DFT results

HSEsol predicts that AlZn2Pd6La3 [P-3m1] has a density of states within about 0.4 eV of the Fermi level of 0.404 states/eV per atom.

r²SCAN+rVV10 predicts that neutral In on the Ni site in In2NiPt3La2 [P3m1] (32-atom supercell) has a density of states within about 0.4 eV of the Fermi level of 0.513 states/eV per atom.

HSE06 hybrid DFT predicts that Bi3Hg4K [P4/mmm] has a calculated band gap of 0.00 eV.

r2SCAN meta-GGA predicts that a neutral W-on-V antisite (site 2 of 3) in V5W11 [P4/mmm] (32-atom cell) has a density of states within about 0.4 eV of the Fermi level of 0.450 states/eV per atom.

DFT (PBEsol) predicts that the (010) surface of Sr3Cu2O5 [Immm] (5.9 Å film) has an electron affinity of 3.28 eV.

DFT (PBEsol) predicts that GaNiCo2 [P4/mmm] has a net magnetic moment of 0.73 μB/atom.

SG4 gives Cd at the Al position (next to 2 Ag and 10 Al) in Al6Ag5 [C2/m] (substitution level 1/18) (remark: doubtful: it includes the strain energy of another functional's geometry) a substitution energy of 0.54 eV.

vdW-DF2 gives V substituting for Ta in TaWMo3 [I4mm] (20% V) a density of states within about 0.4 eV of the Fermi level of 0.491 states/eV per atom.

DFT (PBEsol) predicts that Ir at the Ge position in wurtzite-stannite ZnCu2GeS4 [Pmn21] (substitution level 1/4) (remark: doubtful: the moment doesn't fit the electron count, so bands are partly filled on this k-mesh) has a net spin moment of the cell of 0.628 μB and a largest spin moment on one atom of 0.206 μB.

MS1 gives Au at the Cd position in SnCd2Se4 [I-42m] (substitution level 1/10) a calculated widest gap near the Fermi level of 0.762 eV and a calculated gap between filled and empty levels of 0.285 eV.

MACE-MPA-0 (machine-learned potential) gives a neutral Y vacancy (site 3 of 4) in Y6ScInN8 [P2/m] (32-atom cell, from the pure elements) a formation energy of 6.84 eV.

HSE06 hybrid DFT predicts that Co2Pt4CuAl [Cm] (remark: doubtful: it includes the strain energy of another functional's geometry) has a formation energy of -0.47 eV/atom.

LDA (VWN) gives the (111) surface of Mg2C [Fm-3m] (18.8 Å film) a calculated smallest direct gap of 0.955 eV.

HSE06 hybrid DFT gives the NiSrSiN(100) surface [P4/nmm] (thickness t = 3.7 Å) (remark: doubtful) a calculated smallest direct gap of 0.536 eV.

r2SCAN meta-GGA gives Co4Rh [I4/mmm] a volume of 11.6 Å³/atom.

DFT (PBEsol) gives a neutral Si-site vacancy (site 3 of 3) in InPd3La2Si4 [P-4m2] (30-atom supercell) a density of states within about 0.4 eV of the Fermi level of 0.401 states/eV per atom.

rev-vdW-DF2 gives the Zn2CuRu(110) surface [Fm-3m] (thickness t = 6.2 Å) (remark: doubtful: the average over energy may be far from the value at the Fermi level itself, and can even change the other way) a density of states within about 0.2 eV of the Fermi level of 0.714 states/eV per atom.

r2SCAN meta-GGA predicts that the Zn5Cu4Pd(110) surface [P4/mmm] (thickness t = 4.2 Å) (remark: doubtful: the cells may differ in a second way, such as a distortion that only some of them made, so their differences needn't come from the stated change) has a distance between the film's outermost nuclei of 2.485 Å.

r2SCAN meta-GGA predicts that the (10-10) surface of PdAuIn2 [P-3m1] (14.5 Å film) has a mean distance to the nearest neighbour of 2.723 Å, a distance between the film's outermost nuclei of 12.94 Å and a shortest distance between two atoms of 2.687 Å.

r2SCAN meta-GGA gives neutral In on the Sc site in In2Sc2S [R-3m] (35-atom supercell) a density of states within about 0.4 eV of the Fermi level of 0.541 states/eV per atom.

DFT (PBEsol) gives Sc2Se [Pnma] a calculated band gap of 0.00 eV.

AM05 predicts that Br at the Se position in Zn7S4Se3 [R3] (substitution level 1/6) (remark: doubtful: it includes the strain energy of another functional's geometry) has a substitution energy of 1.76 eV.

PET-OMAD-S (machine-learned potential) gives CdHgSSe [Pmn21] a lowest optical phonon at the zone centre (negative if imaginary) of 20.41 cm⁻¹.

r2SCAN meta-GGA gives a neutral Se vacancy (next to 3 Hf) in a sheet of Hf2ZrSe6 (27-atom cell) a work function of 4.80 eV.

DFT (PBEsol) predicts that Ag3Pd2Pt [P-3m1] (remark: doubtful) has a density of states within about 0.4 eV of the Fermi level of 0.636 states/eV per atom.

DFT-LDA predicts that a neutral Sb-on-Sc antisite in Sc2CrSbO8 [Cmmm] (24-atom cell, from the pure elements) (remark: doubtful: it includes the strain energy of another functional's geometry) has a formation energy of 5.70 eV.

DFT (PBEsol) gives ZnScMg2 [I4/mmm] a density of states within about 0.4 eV of the Fermi level of 0.518 states/eV per atom.

SevenNet-0 (machine-learned potential) predicts that the CoZr2Ge2(010) surface [C2/m] (thickness t = 3.9 Å) has a surface energy of 1.75 J/m2.

DFT (PBEsol) gives RhMnHf2 [P4/mmm] a lowest optical phonon at the zone centre (negative if imaginary) of 84.33 cm⁻¹.

r2SCAN meta-GGA gives Bi substituting for Hg in HgZn3Te4 [Pmn21] (1 in 4) a calculated widest gap near the Fermi level of 1.183 eV and a calculated gap between filled and empty levels of 0.000 eV.

HSE06 hybrid DFT predicts that the Ga4Ni3Sr3(11-20) surface [R3m] (thickness t = 15.4 Å) has a density of states within about 0.2 eV of the Fermi level of 0.367 states/eV per atom.

GAM predicts that Se substituting for S (next to 1 Cd and 3 Mo) in Mo6CdS8 [R-3] (1 in 16) has a density of states within about 0.4 eV of the Fermi level of 0.570 states/eV per atom.